Relaxed structures from a DFT study of these cases:
- tetrakis(dimethylamido)hafnium adsorbed on a full inhibitor layer of (3-aminopropyl)triethoxysilane (bound by APTES → SiC9H22NO3* + H*; 1.7 per nm²) on amorphous Si3N4 with 4.3 NH2 and 4.3 NH per nm²
- the reaction [C9H21NO3Si]H* + Hf(NMe2)4 → [C9H21NO3Si]Hf(NMe2)3* + HNMe2 (Hf(NMe2)4 = tetrakis(dimethylamido)hafnium) at a full inhibitor layer of (3-aminopropyl)triethoxysilane (bound by APTES → SiC9H22NO3* + H*; 1.7 per nm²) on amorphous Si3N4 with 4.3 NH2 and 4.3 NH per nm²
- the reaction N-H* + Hf(NMe2)4 → N-Hf(NMe2)3* + HNMe2 (Hf(NMe2)4 = tetrakis(dimethylamido)hafnium) at a full inhibitor layer of (3-aminopropyl)triethoxysilane (bound by APTES → SiC9H22NO3* + H*; 1.7 per nm²) on amorphous Si3N4 with 4.3 NH2 and 4.3 NH per nm²
- tetrakis(dimethylamido)hafnium adsorbed on a full inhibitor layer of (3-aminopropyl)triethoxysilane (bound by APTES → SiC9H22NO3* + H*; 1.7 per nm²), less one molecule per cell, on amorphous Si3N4 with 4.3 NH2 and 4.3 NH per nm²
- the reaction N-H* + Hf(NMe2)4 → N-Hf(NMe2)3* + HNMe2 (Hf(NMe2)4 = tetrakis(dimethylamido)hafnium) at a full inhibitor layer of (3-aminopropyl)triethoxysilane (bound by APTES → SiC9H22NO3* + H*; 1.7 per nm²), less one molecule per cell, on amorphous Si3N4 with 4.3 NH2 and 4.3 NH per nm²
- the reaction [C9H21NO3Si]H* + Hf(NMe2)4 → [C9H21NO3Si]Hf(NMe2)3* + HNMe2 (Hf(NMe2)4 = tetrakis(dimethylamido)hafnium) at a full inhibitor layer of (3-aminopropyl)triethoxysilane (bound by APTES → SiC9H22NO3* + H*; 1.7 per nm²), less one molecule per cell, on amorphous Si3N4 with 4.3 NH2 and 4.3 NH per nm²

They can include metastable forms and reference structures, such as a clean host or a free molecule. Learned potentials proposed many of the starting structures, and made any amorphous part.

A slab (C26H98HfN52O6Si33), relaxed in r2SCAN+rVV10 with the first 39 atoms held:
216
Lattice="10.7284 0 0 0.5929 10.8538 0 0 0 32.5" pbc="T T F"
H 2.188 4.547 6
H 5.754 2.33 6.18
H 10.494 4.261 6.169
H 3.997 7.335 6.398
H 6.981 8.052 6.418
H 3.483 2.948 6.589
H 6.258 10.457 6.727
H 5.228 4.859 6.786
Si 1.007 4.577 6.898
H 1.956 8.568 7.009
H 10.335 1.802 7.179
N 3.734 6.919 7.282
Si 5.192 1.868 7.478
N 3.711 2.662 7.536
N 8.811 6.255 7.483
H 2.967 10.382 7.474
N 5.474 0.144 7.553
H 8.732 0.884 7.606
H 11.187 8.916 7.608
N 0.959 6.191 7.706
Si 7.428 7.49 7.714
N 8.138 0.096 7.828
Si 4.791 5.75 7.882
Si 2.231 7.385 7.867
N 10.335 8.554 8.019
N 1.193 3.546 8.275
Si 10.277 6.88 8.401
N 3.258 10.443 8.433
Si 10.619 2.415 8.501
N 6.178 6.616 8.522
Si 6.697 0.455 8.707
N 6.376 2.136 8.839
Si 2.889 3.427 8.774
Si 9.291 9.658 8.783
Si 8.696 4.95 8.914
N 7.897 8.588 8.904
N 9.094 3.269 8.985
N 3.942 4.813 9.137
N 2.371 7.853 9.543
N 0.516 1.16 9.546
Si 2.228 0.782 9.609
Si 3.476 9.24 9.614
Si 7.535 3.028 9.802
N 9.796 5.96 9.785
N 7.263 4.736 9.871
N 3.067 2.228 9.997
N 4.952 8.589 10.021
Si 6.611 8.915 10.028
Si 6.429 6.192 10.221
N 7.004 10.537 10.338
N 9.512 10.694 10.292
Si 10.429 0.342 10.846
Si 3.96 4.998 10.847
N 3.314 10.509 10.804
Si 1.994 7.007 11.106
N 6.974 7.62 11.143
N 2.339 5.277 11.297
N 5.037 6.201 11.265
N 0.846 9.665 11.295
N 8.075 2.569 11.38
Si 10.063 5.75 11.442
H 1.845 9.636 11.42
Si 8.311 10.447 11.505
N 4.635 3.659 11.615
Si 4.718 7.862 11.637
Si 3.611 2.343 11.652
N 0.412 7.043 11.729
N 10.585 4.146 11.844
H 7.312 2.594 12.05
N 3.018 7.903 12.189
N 10.48 1.317 12.293
Si 9.559 2.8 12.284
Si 10.687 8.618 12.291
N 9 8.938 12.258
Si 4.118 10.535 12.315
N 4.477 1.076 12.385
H 5.219 3.816 12.431
Si 1.493 4.195 12.419
N 8.737 6.065 12.484
Si 7.979 7.587 12.526
N 2.173 2.598 12.597
N 5.082 9.164 12.714
N 7.161 0.336 12.963
H 8.571 5.416 13.24
Si 1.23 1.259 13.3
H 5.934 9.259 13.251
N 2.751 10.609 13.389
Si 5.731 1.143 13.55
Si 2.451 8.866 13.614
H 7.747 0.012 13.727
N 0.742 8.736 13.832
N 9.088 3.138 13.936
N 6.171 2.742 13.99
N 1.451 4.811 14.048
H 7.146 3.04 14.07
H 1.215 5.796 14.118
N 7.206 7.778 14.057
H 9.72 3.819 14.349
H 9.152 2.313 14.527
H 6.67 7.03 14.474
H 0.461 8.058 14.532
H 2.314 4.675 14.563
H 5.594 3.203 14.68
H 7.698 8.303 14.766
N 5.084 0.384 14.945
N 0.827 1.64 14.933
H 4.8 10.736 14.912
H 4.162 8.095 15.008
N 3.165 8.268 15.069
H 0.859 2.624 15.174
H 10.614 10.571 15.493
H 1.32 1.1 15.633
H 8.884 10.72 15.796
H 6.669 0.952 16.126
C 5.768 0.334 16.211
C 9.828 10.381 16.221
C 2.804 8.981 16.29
H 1.722 9.148 16.271
H 3.248 9.992 16.338
H 7.656 4.697 16.428
H 5.379 5.601 16.403
H 9.755 9.307 16.398
H 0.833 6.653 16.453
H 9.785 6.706 16.477
H 6.708 10.174 16.467
H 4.728 3.959 16.594
H 7.106 3.044 16.703
H 10.639 5.247 17
C 10.67 6.34 17.004
H 4.574 1.869 17.089
C 5.113 4.831 17.149
C 7.345 3.988 17.217
H 9.514 1.346 17.339
H 2.49 3.128 17.254
C 4.961 0.886 17.375
C 9.504 0.264 17.514
H 7.406 6.796 17.457
H 2.708 7.239 17.525
H 6.431 8.276 17.494
H 4.088 0.247 17.553
H 4.255 8.054 17.586
C 3.172 8.23 17.56
H 4.28 5.219 17.74
H 8.22 3.807 17.851
H 0.901 2.902 18.003
N 6.232 4.49 17.991
O 0.658 10.785 18.049
C 7.12 7.645 18.083
C 1.921 3.255 18.177
H 8.728 0.051 18.26
H 8.025 8.251 18.262
H 6.748 1.529 18.374
H 1.888 4.32 18.421
C 10.693 6.872 18.422
O 10.65 8.291 18.417
C 5.824 0.997 18.63
C 2.733 8.982 18.823
Si 0.94 9.453 18.942
H 3.302 9.916 18.923
H 6.131 0.006 18.981
H 0.861 6.517 18.95
H 9.816 6.514 18.975
H 2.554 1.403 19.062
C 2.536 2.471 19.31
N 6.508 7.198 19.316
O 3.862 2.951 19.589
H 5.512 9.043 19.617
H 3.002 8.404 19.713
H 9.016 3.262 19.843
H 3.533 6.11 19.785
Hf 6.46 5.214 19.902
Si 5.065 1.933 20.021
H 10.272 4.491 20.075
C 6.175 8.335 20.142
H 1.932 2.582 20.219
H 7.071 8.913 20.437
C 9.364 4.049 20.519
O 0.578 9.847 20.498
O 6.24 2.906 20.71
N 8.337 5.035 20.745
H 8.418 1.27 20.907
C 3.592 5.907 20.859
O 4.522 0.855 21.121
H 2.864 5.107 21.084
H 0.494 7.847 21.061
H 5.663 8.014 21.052
N 4.932 5.543 21.232
H 9.691 6.556 21.325
H 3.251 6.815 21.387
H 1.945 0.176 21.539
H 7.028 0.337 21.493
H 9.685 3.555 21.453
C 0.648 8.84 21.504
C 7.689 1.177 21.712
C 8.778 6.051 21.673
H 8.012 6.822 21.805
C 6.913 2.459 21.917
H 1.65 8.841 21.947
H 9.336 9.118 22.12
H 3.307 2.182 22.167
H 7.572 3.28 22.193
C 3.721 1.17 22.26
C 2.622 0.145 22.395
H 3.652 9.999 22.454
H 8.235 0.941 22.627
C 5.049 5.3 22.646
C 10.333 9.099 22.564
H 6.165 2.341 22.705
H 9.004 5.63 22.668
H 6.085 5.081 22.923
H 4.432 4.444 22.976
H 10.516 10.06 23.046
H 4.364 1.156 23.147
H 4.727 6.171 23.242
H 2.04 0.325 23.302
H 10.361 8.316 23.326

A slab (C26H98HfN52O6Si33), relaxed in r2SCAN+rVV10 with the first 39 atoms held:
216
Lattice="10.7284 0 0 0.5929 10.8538 0 0 0 32.5" pbc="T T F"
H 2.188 4.547 6
H 5.754 2.33 6.18
H 10.494 4.261 6.169
H 3.997 7.335 6.398
H 6.981 8.052 6.418
H 3.483 2.948 6.589
H 6.258 10.457 6.727
H 5.228 4.859 6.786
Si 1.007 4.577 6.898
H 1.956 8.568 7.009
H 10.335 1.802 7.179
N 3.734 6.919 7.282
Si 5.192 1.868 7.478
N 3.711 2.662 7.536
N 8.811 6.255 7.483
H 2.967 10.382 7.474
N 5.474 0.144 7.553
H 8.732 0.884 7.606
H 11.187 8.916 7.608
N 0.959 6.191 7.706
Si 7.428 7.49 7.714
N 8.138 0.096 7.828
Si 4.791 5.75 7.882
Si 2.231 7.385 7.867
N 10.335 8.554 8.019
N 1.193 3.546 8.275
Si 10.277 6.88 8.401
N 3.258 10.443 8.433
Si 10.619 2.415 8.501
N 6.178 6.616 8.522
Si 6.697 0.455 8.707
N 6.376 2.136 8.839
Si 2.889 3.427 8.774
Si 9.291 9.658 8.783
Si 8.696 4.95 8.914
N 7.897 8.588 8.904
N 9.094 3.269 8.985
N 3.942 4.813 9.137
N 2.371 7.853 9.543
N 0.516 1.157 9.539
Si 2.227 0.785 9.608
Si 3.467 9.246 9.62
Si 7.534 3.025 9.801
N 9.799 5.962 9.785
N 7.269 4.739 9.888
N 3.061 2.231 10.001
N 4.949 8.602 10.007
Si 6.604 8.922 10.009
Si 6.412 6.189 10.216
N 7.007 10.539 10.337
N 9.516 10.695 10.284
Si 10.436 0.332 10.835
Si 3.95 4.992 10.846
N 3.308 10.521 10.811
Si 2.017 7.015 11.122
N 5.02 6.198 11.247
N 6.913 7.639 11.161
N 2.335 5.274 11.305
N 0.846 9.653 11.281
N 8.058 2.544 11.38
Si 10.078 5.755 11.443
H 1.842 9.628 11.431
Si 8.324 10.43 11.493
N 4.619 3.653 11.611
Si 4.761 7.871 11.629
Si 3.605 2.333 11.66
N 0.431 7.041 11.738
N 10.577 4.133 11.818
H 7.3 2.635 12.055
N 3.051 7.922 12.205
N 8.993 8.906 12.208
N 10.472 1.303 12.279
Si 9.554 2.784 12.266
Si 10.68 8.613 12.283
Si 4.096 10.537 12.336
N 4.47 1.076 12.42
H 5.271 3.794 12.374
Si 1.481 4.179 12.412
N 8.788 6.096 12.521
Si 7.946 7.574 12.534
N 2.16 2.579 12.604
N 5.132 9.192 12.716
H 6.087 9.535 12.757
N 7.135 0.252 12.979
H 8.33 5.332 13
Si 1.205 1.234 13.306
N 2.736 10.589 13.404
Si 5.762 1.137 13.563
Si 2.428 8.855 13.643
N 0.711 8.756 13.834
H 8.254 10.709 13.752
N 6.161 2.78 13.878
N 9.079 3.105 13.915
N 1.413 4.801 14.035
N 7.102 7.561 14.031
H 7.128 3.022 14.115
H 1.208 5.793 14.091
H 6.293 8.147 14.174
H 9.685 3.81 14.323
H 5.512 3.34 14.413
H 9.171 2.28 14.5
H 11.102 8.112 14.544
H 2.237 4.619 14.597
H 7.705 7.575 14.847
N 0.762 1.571 14.933
H 9.394 5.644 15.048
H 3.905 7.531 14.964
N 3.171 8.217 15.043
H 5.589 10.287 14.99
N 5.295 0.398 15.061
H 3.734 1.843 15.245
H 0.658 2.547 15.182
H 9.901 10.347 15.312
H 1.349 1.132 15.631
C 4.343 1.172 15.875
H 1.32 6.639 16.035
H 7.956 1.472 16.064
H 7.155 5.688 16.125
C 9.308 5.848 16.117
H 8.362 9.878 16.075
O 9.388 7.278 16.241
H 3.623 0.485 16.33
H 1.821 9.154 16.288
C 9.337 10.347 16.252
C 2.565 8.353 16.353
H 5.938 2.441 16.507
H 8.01 4.201 16.564
H 10.171 5.381 16.61
H 3.687 3.691 16.658
C 8.013 5.289 16.67
C 8.564 0.9 16.767
H 9.535 1.388 16.882
C 5.035 2.013 16.949
C 1.879 7.085 16.863
H 2.638 6.344 17.143
H 3.3 8.685 17.101
O 10.088 9.591 17.212
C 4.149 3.145 17.492
Si 9.999 8.013 17.585
H 8.04 0.903 17.725
H 7.909 5.533 17.729
H 1.481 10.65 17.704
H 5.379 1.361 17.761
H 7.396 8.647 17.939
H 4.77 3.886 18.012
C 0.941 7.353 18.049
O 1.753 1.595 18.055
C 1.415 0.284 18.523
H 0.797 6.435 18.627
Si 2.827 2.642 18.687
H 10.393 3.031 18.73
H 1.408 8.062 18.744
H 2.927 10.581 18.732
H 10.118 4.771 18.907
O 9.027 7.752 18.882
C 7.74 8.376 18.947
H 4.226 6.582 19.007
O 2.073 4.033 19.122
H 7.034 7.639 19.342
C 10.393 3.859 19.438
H 10.337 0.872 19.539
H 4.567 9.051 19.539
H 8.543 10.297 19.487
C 0.522 0.311 19.744
H 6.351 5.393 19.681
C 7.781 9.598 19.838
H 6.812 10.102 19.829
O 3.461 1.895 20.008
H 8.084 5.488 20.02
C 3.842 6.507 20.037
H 2.753 6.626 19.993
H 0.822 10.146 20.009
H 7.242 3.932 20.135
C 1.023 3.992 20.093
H 9.63 3.669 20.196
C 7.144 5.013 20.331
H 4.999 3.24 20.403
H 4.024 5.475 20.373
H 1.037 0.754 20.599
C 4.202 8.831 20.555
H 3.124 9.052 20.562
H 1.088 4.917 20.675
H 1.191 3.161 20.79
C 4.269 2.62 20.938
N 4.466 7.465 20.928
H 8.017 9.317 20.866
H 4.693 9.519 21.245
H 5.636 0.992 21.277
H 3.635 3.3 21.522
N 6.842 5.284 21.718
C 4.986 1.654 21.851
H 4.269 1.043 22.403
H 8.846 5.106 22.387
Hf 5.365 6.493 22.444
H 7.88 3.624 22.533
H 5.597 2.205 22.569
C 7.836 4.722 22.606
H 2.278 6.532 22.725
H 8.101 7.794 22.84
H 1.939 4.827 23.081
C 2.501 5.715 23.416
N 3.923 5.461 23.468
H 7.638 9.39 23.458
H 7.616 4.977 23.649
C 7.562 8.307 23.642
N 6.183 7.87 23.695
H 3.736 3.43 24.047
H 5.308 4.168 24.382
C 4.231 4.364 24.359
H 2.1 5.991 24.403
H 8.087 8.102 24.587
H 5.441 9.602 24.659
H 4.429 8.156 24.814
C 5.462 8.509 24.778
H 3.912 4.57 25.392
H 5.921 8.297 25.756

A slab (C26H98HfN52O6Si33), relaxed in r2SCAN+rVV10 with the first 39 atoms held:
216
Lattice="10.7284 0 0 0.5929 10.8538 0 0 0 32.5" pbc="T T F"
H 2.188 4.547 6
H 5.754 2.33 6.18
H 10.494 4.261 6.169
H 3.997 7.335 6.398
H 6.981 8.052 6.418
H 3.483 2.948 6.589
H 6.258 10.457 6.727
H 5.228 4.859 6.786
Si 1.007 4.577 6.898
H 1.956 8.568 7.009
H 10.335 1.802 7.179
N 3.734 6.919 7.282
Si 5.192 1.868 7.478
N 3.711 2.662 7.536
N 8.811 6.255 7.483
H 2.967 10.382 7.474
N 5.474 0.144 7.553
H 8.732 0.884 7.606
H 11.187 8.916 7.608
N 0.959 6.191 7.706
Si 7.428 7.49 7.714
N 8.138 0.096 7.828
Si 4.791 5.75 7.882
Si 2.231 7.385 7.867
N 10.335 8.554 8.019
N 1.193 3.546 8.275
Si 10.277 6.88 8.401
N 3.258 10.443 8.433
Si 10.619 2.415 8.501
N 6.178 6.616 8.522
Si 6.697 0.455 8.707
N 6.376 2.136 8.839
Si 2.889 3.427 8.774
Si 9.291 9.658 8.783
Si 8.696 4.95 8.914
N 7.897 8.588 8.904
N 9.094 3.269 8.985
N 3.942 4.813 9.137
N 2.371 7.853 9.543
N 0.516 1.157 9.546
Si 2.229 0.782 9.61
Si 3.478 9.24 9.611
Si 7.535 3.027 9.801
N 9.799 5.96 9.786
N 7.264 4.735 9.871
N 3.069 2.229 9.997
N 4.952 8.585 10.011
Si 6.613 8.913 10.031
Si 6.433 6.191 10.217
N 7.006 10.537 10.343
N 9.512 10.687 10.298
Si 10.429 0.339 10.847
Si 3.96 5.002 10.846
N 3.319 10.509 10.803
Si 1.988 7.009 11.105
N 6.993 7.61 11.129
N 2.337 5.278 11.296
N 5.04 6.203 11.262
N 0.847 9.665 11.308
N 8.077 2.567 11.379
Si 10.062 5.753 11.444
H 1.848 9.635 11.425
Si 8.31 10.443 11.513
N 4.638 3.665 11.616
Si 4.707 7.861 11.623
Si 3.615 2.349 11.651
N 0.409 7.046 11.74
N 10.586 4.147 11.842
H 7.317 2.575 12.051
N 3.013 7.903 12.183
N 10.482 1.317 12.293
Si 9.561 2.8 12.281
Si 10.687 8.621 12.309
N 8.998 8.936 12.275
Si 4.136 10.539 12.306
N 4.485 1.089 12.381
H 5.217 3.827 12.433
Si 1.493 4.197 12.418
N 8.74 6.064 12.492
Si 7.973 7.582 12.524
N 2.176 2.601 12.596
N 5.111 9.172 12.662
N 7.176 0.344 12.976
H 8.557 5.399 13.23
Si 1.235 1.259 13.294
H 5.857 9.201 13.342
N 2.768 10.614 13.387
Si 5.734 1.126 13.554
Si 2.459 8.872 13.606
H 7.776 0.036 13.736
N 9.091 3.145 13.931
N 0.749 8.752 13.852
N 6.171 2.716 14.032
N 1.442 4.81 14.05
N 7.173 7.754 14.05
H 7.139 3.035 14.089
H 1.169 5.786 14.114
H 9.734 3.816 14.342
H 9.137 2.323 14.526
H 6.695 6.96 14.455
H 2.316 4.715 14.555
H 0.478 8.076 14.557
H 5.588 3.186 14.709
H 4.019 0.128 14.829
H 7.675 8.257 14.768
N 5.021 0.276 14.864
N 0.841 1.633 14.93
H 4.217 8.059 14.887
N 3.231 8.253 15.019
H 0.884 2.616 15.172
H 1.333 1.084 15.622
H 10.464 10.769 15.942
H 6.693 0.095 16.075
C 6.198 10.851 16.149
H 6.092 5.646 16.342
C 2.982 8.968 16.263
H 1.906 9.158 16.326
H 3.455 9.965 16.288
H 0.996 6.655 16.41
H 8.511 0.877 16.53
H 8.195 4.361 16.532
H 9.962 6.867 16.507
H 6.015 9.809 16.451
H 5.096 4.213 16.676
C 9.276 0.153 16.825
H 7.256 2.889 16.787
H 5.21 1.961 16.892
H 2.961 3.073 16.926
H 10.707 5.353 17.041
C 10.834 6.437 17.006
C 5.099 0.931 17.243
C 5.673 5.022 17.153
H 9.379 10.101 17.187
C 7.692 3.757 17.308
H 4.02 0.77 17.366
H 4.511 8.001 17.423
H 2.95 7.206 17.467
C 3.432 8.19 17.489
H 10.459 1.778 17.57
H 1.376 3.39 17.645
H 4.962 5.644 17.702
H 7.764 6.903 17.673
C 2.452 3.526 17.78
H 2.664 4.597 17.783
C 10.141 0.784 17.895
H 6.733 8.336 17.852
H 8.466 3.379 17.984
N 6.699 4.52 18.028
O 0.609 0.048 18.145
O 11.006 8.433 18.327
H 6.905 0.89 18.421
C 10.965 7.012 18.4
C 7.456 7.685 18.372
C 5.829 0.75 18.574
H 8.337 8.312 18.589
H 9.581 0.903 18.832
C 3.103 8.917 18.799
H 1.14 6.622 18.891
H 3.735 9.809 18.911
H 6.303 10.58 18.944
H 10.104 6.722 19.013
Si 1.345 9.498 18.957
H 2.66 1.807 19.052
C 2.881 2.881 19.076
O 4.278 3.108 19.319
N 6.888 7.11 19.572
H 3.36 8.282 19.653
Si 5.268 1.935 19.877
H 9.336 3.081 19.936
H 2.321 3.309 19.916
H 3.893 5.832 19.931
H 10.593 4.327 20.029
Hf 6.853 5.084 19.999
H 5.795 8.854 20.086
O 6.593 2.739 20.525
C 6.543 8.159 20.501
O 0.967 9.828 20.522
C 9.731 3.886 20.561
H 7.423 8.773 20.768
H 8.61 0.923 20.938
N 8.717 4.87 20.853
C 4.01 5.79 21.019
O 4.517 1.089 21.058
H 0.934 7.819 21.069
H 1.832 1.089 21.318
H 7.07 0.143 21.355
H 3.222 5.118 21.406
N 5.332 5.348 21.374
H 10.11 6.385 21.356
H 3.79 6.796 21.418
H 6.13 7.744 21.423
H 10.134 3.418 21.476
C 1.078 8.812 21.514
C 7.789 0.908 21.657
C 7.138 2.263 21.79
C 9.215 5.883 21.755
H 3.629 2.779 21.891
H 8.462 6.655 21.935
H 2.092 8.83 21.933
C 3.754 1.709 22.099
H 7.856 3.024 22.092
C 2.416 1.022 22.236
H 9.772 9.016 22.179
H 6.333 2.243 22.527
H 3.153 10.818 22.464
H 8.201 0.612 22.624
C 10.78 9.043 22.597
H 9.498 5.456 22.732
C 5.518 5.305 22.802
H 1.841 1.474 23.048
H 4.32 1.622 23.033
H 6.543 5.017 23.056
H 10.936 10.018 23.061
H 4.842 4.581 23.292
H 5.323 6.283 23.279
H 10.857 8.273 23.368

A slab (C18H74N48O6Si33), relaxed in r2SCAN+rVV10 with the first 39 atoms held:
179
Lattice="10.7284 0 0 0.5929 10.8538 0 0 0 30" pbc="T T F"
H 2.188 4.547 6
H 5.754 2.33 6.18
H 10.494 4.261 6.169
H 3.997 7.335 6.398
H 6.981 8.052 6.418
H 3.483 2.948 6.589
H 6.258 10.457 6.727
H 5.228 4.859 6.786
Si 1.007 4.577 6.898
H 1.956 8.568 7.009
H 10.335 1.802 7.178
N 3.734 6.919 7.282
Si 5.192 1.868 7.478
N 3.711 2.662 7.536
N 8.811 6.255 7.483
H 2.967 10.382 7.474
N 5.474 0.144 7.553
H 8.732 0.884 7.606
H 11.187 8.916 7.608
N 0.959 6.191 7.706
Si 7.428 7.49 7.714
N 8.138 0.096 7.828
Si 4.791 5.75 7.882
Si 2.231 7.385 7.867
N 10.335 8.554 8.019
N 1.193 3.546 8.275
Si 10.277 6.88 8.401
N 3.258 10.443 8.433
Si 10.619 2.415 8.501
N 6.178 6.616 8.522
Si 6.697 0.455 8.707
N 6.376 2.136 8.839
Si 2.889 3.427 8.774
Si 9.291 9.658 8.783
Si 8.696 4.95 8.914
N 7.897 8.588 8.904
N 9.094 3.269 8.985
N 3.942 4.813 9.137
N 2.371 7.853 9.543
N 0.515 1.163 9.547
Si 2.227 0.785 9.609
Si 3.468 9.245 9.618
Si 7.533 3.026 9.8
N 9.806 5.952 9.79
N 7.266 4.738 9.882
N 3.058 2.232 10.004
N 4.946 8.599 10.005
Si 6.602 8.918 10.005
Si 6.41 6.187 10.214
N 7.003 10.536 10.333
N 9.512 10.7 10.284
Si 10.429 0.34 10.838
Si 3.947 4.997 10.845
N 3.306 10.52 10.811
Si 2.016 7.021 11.121
N 6.922 7.63 11.142
N 5.018 6.201 11.244
N 2.333 5.284 11.303
N 0.838 9.66 11.278
N 8.061 2.551 11.379
H 1.836 9.625 11.418
Si 10.09 5.75 11.456
Si 8.318 10.431 11.487
N 4.625 3.657 11.602
Si 4.757 7.869 11.633
Si 3.617 2.334 11.66
N 0.431 7.05 11.734
N 10.6 4.134 11.871
H 7.302 2.647 12.051
N 3.044 7.926 12.213
N 8.972 8.903 12.204
N 10.465 1.305 12.294
Si 9.548 2.799 12.28
Si 10.663 8.617 12.27
Si 4.111 10.537 12.327
N 4.482 1.074 12.412
H 5.25 3.817 12.382
Si 1.522 4.203 12.446
N 8.797 6.091 12.528
Si 7.937 7.554 12.522
N 2.179 2.58 12.62
N 5.152 9.198 12.697
H 6.108 9.536 12.728
N 7.152 0.277 12.969
H 8.411 5.329 13.072
Si 1.213 1.257 13.279
N 2.753 10.606 13.405
Si 5.766 1.136 13.565
Si 2.417 8.888 13.63
H 8.238 10.697 13.743
N 0.695 8.784 13.818
N 6.094 2.783 13.909
N 8.992 3.147 13.9
N 1.711 4.907 14.014
N 7.046 7.503 13.981
H 1.363 5.848 14.141
H 7.023 3.114 14.155
H 6.219 8.046 14.175
H 8.787 2.299 14.419
H 5.382 3.33 14.372
H 9.724 3.612 14.425
H 11.134 8.118 14.525
H 1.456 4.32 14.798
H 7.509 7.187 14.818
N 0.752 1.749 14.879
N 5.374 0.333 15.045
H 3.431 7.274 14.977
N 3.204 8.257 15.012
H 5.66 10.223 14.963
H 10.782 1.152 15.308
H 4.344 5.102 15.277
H 1.547 1.785 15.51
H 3.571 0.974 15.978
H 5.175 6.508 15.96
C 4.665 1.023 16.111
H 4.929 2.083 16.068
C 4.928 5.457 16.131
H 5.864 4.9 16.194
C 3.094 8.808 16.346
H 3.249 9.892 16.284
H 0.956 8.998 16.467
H 7.632 8.87 16.626
H 3.909 8.417 16.972
H 1.572 7.483 17.101
C 1.764 8.563 17.06
H 8.044 7.223 17.155
H 3.166 5.784 17.334
C 4.14 5.291 17.412
C 5.023 0.493 17.492
C 7.59 8.168 17.462
H 6.11 0.547 17.6
H 5.345 10.287 17.553
O 3.89 3.907 17.682
H 6.54 7.98 17.701
H 8.35 1.504 18.311
O 6.396 3.327 18.284
H 4.677 5.747 18.255
O 9.674 8.988 18.32
H 1.925 10.256 18.383
H 3.247 1.229 18.497
C 1.746 9.177 18.464
C 4.337 1.282 18.615
H 8.277 3.999 18.63
H 10.49 6.183 18.636
Si 4.846 3.069 18.713
C 8.31 8.732 18.665
H 7.847 9.671 18.986
C 7.553 3.338 19.117
H 2.581 8.781 19.057
C 8.133 1.951 19.283
H 1.414 6.141 19.267
Si 10.892 8.918 19.4
H 8.263 8.03 19.507
H 4.557 0.82 19.585
C 0.359 6.235 19.557
H 7.441 1.295 19.816
H 9.061 1.983 19.857
H 10.872 4.146 20.022
H 7.301 3.774 20.089
O 4.708 3.655 20.243
O 10.88 7.486 20.206
H 2.948 4.714 20.416
C 10.701 5.115 20.496
O 10.64 10.064 20.536
H 2.783 2.969 20.63
C 3.431 3.83 20.849
H 9.647 5.189 20.768
H 0.493 1.479 21.318
H 0.566 5.165 21.411
H 1.801 9.947 21.399
C 0.772 10.23 21.66
C 0.136 0.818 22.112
C 3.599 3.99 22.341
H 9.843 1.106 22.363
H 11.172 9.56 22.461
H 4.248 4.839 22.56
H 4.047 3.096 22.774
H 2.632 4.16 22.817
H 0.767 0.963 22.991
